[HSE06] BaSrPt2Te2 (Imm2, no. 44): formation enthalpy = -1.31 eV atom⁻¹
[r²SCAN+D3(BJ)-ATM] Zr3S2Te4 (P3m1, no. 156): formation enthalpy = -1.32 eV atom⁻¹
[rev-vdW-DF2] Ir4Ag2Rh (Cmcm, no. 63) (remark: doubtful: it includes the strain energy of another functional's geometry): formation enthalpy = 0.25 eV atom⁻¹
[LDA] ScSbS3 (P21/m) (remark: doubtful: it includes the strain energy of another functional's geometry): formation enthalpy = -1.18 eV atom⁻¹
[RPA@r²SCAN] CoNiB2 (Pmc21, no. 26): formation enthalpy = -0.19 eV atom⁻¹
[r2SCAN] Hf3O (P6322, no. 182): formation enthalpy = -1.45 eV atom⁻¹
[PBEsol] K3MoO3F3 (R3): formation enthalpy = -2.50 eV atom⁻¹
[r2SCAN] RhClI2 (C2/m) (remark: doubtful: it includes the strain energy of another functional's geometry): formation enthalpy = -0.64 eV atom⁻¹
[optPBE-vdW] Y3LuSi4 (Cm): formation enthalpy = -0.81 eV atom⁻¹
[PBEsol] GaSn2Sb (I-42d, no. 122): formation enthalpy = 0.01 eV atom⁻¹
[HSE06] Co2NiCu3 (P3m1) (remark: doubtful: it includes the strain energy of another functional's geometry): formation enthalpy = 0.06 eV atom⁻¹
[BEEF-vdW] Co21B6Sn2 (Fm-3m, no. 225) (remark: doubtful: it includes the strain energy of another functional's geometry): formation enthalpy = -0.13 eV atom⁻¹
[PBEsol] CsKNaUCl6 (F-43m): formation enthalpy = -1.82 eV atom⁻¹
[HSE06] tetragonal scheelite BiVO4 (I41/a): formation enthalpy = -1.95 eV atom⁻¹
[PBEsol] Sr4AsPClBr (P2/m, no. 10): formation enthalpy = -1.67 eV atom⁻¹
[HSE06] MoW7N8 (Imm2) (remark: doubtful: it includes the strain energy of another functional's geometry): formation enthalpy = -0.18 eV atom⁻¹
[PBEsol] Y2ZrZn3 (P-3m1, no. 164): formation enthalpy = -0.29 eV atom⁻¹
[LDA] BaAl2Si2 (I4/mmm, no. 139) (remark: doubtful: it includes the strain energy of another functional's geometry): formation enthalpy = -0.39 eV atom⁻¹
[r²SCAN+SOC] TaCu5 (P4/mmm, no. 123) (remark: doubtful: it includes the strain energy of another functional's geometry): formation enthalpy = 0.07 eV atom⁻¹
[OFR2] IrRhGa8Al2 (I422): formation enthalpy = -0.34 eV atom⁻¹
[PET-MAD-S 1.6 (machine-learned potential)] Ag2Al2S3Te (C2, no. 5): formation enthalpy = -0.79 eV atom⁻¹
[r2SCAN] K2MgGeSe4 (I-42m, no. 121): formation enthalpy = -1.14 eV atom⁻¹
[PBEsol] MgCd3Ta2Pd18 (I4mm, no. 107): formation enthalpy = -0.42 eV atom⁻¹
[PBEsol] Zr2TaC2N (P3m1): formation enthalpy = -1.13 eV atom⁻¹
[HSE06] Pb4Si4Ge3C5 (Imm2) (remark: doubtful: it includes the strain energy of another functional's geometry): formation enthalpy = 0.65 eV atom⁻¹
[BEEF-vdW] Y8TeSeS6 (Immm, no. 71): formation enthalpy = -1.90 eV atom⁻¹
[MACE-MPA-0 (machine-learned potential)] Ca2Pb2Te3S (I4/mmm, no. 139): formation enthalpy = -1.07 eV atom⁻¹
[HSE06] Au3Ag2In (Pmmn) (remark: doubtful: it includes the strain energy of another functional's geometry): formation enthalpy = -0.11 eV atom⁻¹
[vdW-DF3-opt2] CaSnN2 (R-3m, no. 166) (remark: doubtful: it includes the strain energy of another functional's geometry): formation enthalpy = -0.63 eV atom⁻¹
[r2SCAN] ScCu2Ag3 (Imm2, no. 44): formation enthalpy = -0.09 eV atom⁻¹
[r2SCAN] Co3Ga2Al (P4/mmm, no. 123): formation enthalpy = -0.30 eV atom⁻¹
[LDA] TaRhCoZn (I-4m2, no. 119) (remark: doubtful: it includes the strain energy of another functional's geometry): formation enthalpy = -0.44 eV atom⁻¹